Computed values

* ordered Al0.5Ga0.5NbO4 [Cm]: DFT (PBEsol) (remark: doubtful) hole mass (harmonic mean over directions) 2.657 m_e
* IrAsTe [Pmn21]: SevenNet-0 (machine-learned potential) bulk modulus 115 GPa
* PtGaF6 [C2/m]: rVV10 shear modulus (Hill average) 21.78 GPa, Young's modulus (Hill average) 56.50 GPa, Poisson's ratio (Hill average) 0.297
* ordered In0.5Al0.5P0.25Sb0.75 [Pmm2]: TM hole mass (harmonic mean over directions) 0.146 m_e
* Cs3PS3 [R3m]: evGW0+BSE binding energy of the lowest direct exciton 1.118 eV, energy of the lowest bright exciton 3.754 eV, refractive index at 589 nm with excitons 2.022
* BeZn3S2Se2 [Cmm2]: GLLB-SC computed smallest direct gap 3.565 eV
* Mg5CdTe6 [P31m]: DFT (PBEsol) static dielectric constant 8.4
* ordered In0.25Ga0.25Al0.5N [I-42m], under biaxial strain of +1.2% in the (001) plane: DFT (PBEsol) energy relative to the unstrained cell 2.154 meV/atom, mean in-plane stress, positive in tension 2.567 GPa